Calculated properties

formula; symmetry; case; theory; remark; result
YZnIn6; P4/mmm; neutral Y vacancy, 32-atom cell, from the pure elements; GGA-PBEsol; -; defect formation enthalpy ΔHf 2.2 eV
Ni2Pt4TiZr5; Pm; -; MACE-MPA-0 (machine-learned potential); -; "Hill-averaged shear modulus GH 36.98 GPa; VRH Young's modulus 101.8 GPa; maximum zone-centre phonon frequency ω_max of the modelled cell 201.8 1/cm; Hill-averaged Poisson ratio 0.377; polycrystalline longitudinal elastic wave velocity vl 4.181 km/s; shear sound speed (polycrystalline) 1.858 km/s"
PdKH(100); Cmcm; 13.6 Å thick layer; r2SCAN meta-GGA; -; E_vac − E_VBM 3.1 eV
beta-WB(100); Cmcm; 6.3 Å thick layer; SevenNet-0 (machine-learned potential); -; surface energy 2.6 J/m^2
Hf4O; C2/c; W(Hf) (14-fold site), substitution level 1/24; r²SCAN+SOC; -; electronic DOS in a window of about ±0.4 eV centered on the Fermi energy 0.563 states/eV per atom
Y4LaSe5; R-3m; neutral V(Se) (site 2 of 3), 30-atom simulation cell; r²SCAN+SOC; -; electronic DOS in a window of about ±0.4 eV centered on the Fermi energy 0.521 states/eV per atom
Ge3Si11; Cm; Mg(Si) (site 4 of 11), doped with 4.55% magnesium; r2SCAN meta-GGA; -; "lattice constant a 17.13 Å; unit-cell edge length b 3.887 Å; c lattice constant 9.557 Å; doped-site bond distance d_avg, averaged over the 4 nearest neighbours 2.578 Å; volumetric strain based on volume per atom 2.076 %"
Bi2O3; Pbcn; (010) surface, 5.2 Å film; HISS; doubtful: it includes the strain energy of another functional's geometry; surface energy 0.2 J/m^2
Al3Fe3Mn2(010); Immm; 9.9 Å thick layer; GGA-PBEsol; doubtful; surface energy 2.6 J/m^2
Ga2Ag5Ba(010); Immm; 7.5 Å thick layer; HSE06 hybrid DFT; doubtful: it includes the strain energy of another functional's geometry; surface energy 0.7 J/m^2
NaCsC2; Pbcm; neutral H(i), 32-atom simulation cell; r²SCAN+D3(BJ); -; "net magnetic moment of the simulation cell (spin only) 1 μB; largest local spin magnetic moment μ_spin 0.069 μB"
ZnAgSr2(110); P4/mmm; 8.2 Å thick layer; r²SCAN+SOC; -; surface energy 0.6 J/m^2
BiCs2F6; P-3m1; neutral V(F), 27-atom simulation cell; MS0; doubtful: the average over energy may be far from the value at the Fermi level itself, and can even change the other way; electronic DOS in a window of about ±0.4 eV centered on the Fermi energy 0.185 states/eV per atom
SnPt6Mg; P4/mmm; neutral V(Pt) (next to 2 Mg, 8 Pt and 2 Sn), 32-atom simulation cell; r²SCAN+rVV10; -; electronic DOS in a window of about ±0.4 eV centered on the Fermi energy 0.579 states/eV per atom
YbOBr; P4/nmm; two-dimensional (2D) nanosheet, 3L; sX-LDA; 4f levels left out; theoretical band-gap energy 5.4 eV
In2GaZr5; I4/mcm; -; r2SCAN meta-GGA; -; "volumetric mass density 7.219 g/cm³; average nearest-neighbour interatomic distance 2.868 Å; lattice constant a 11.29 Å; c lattice constant 5.457 Å; average distance d_avg from In to the 10 nearest atoms 3.088 Å"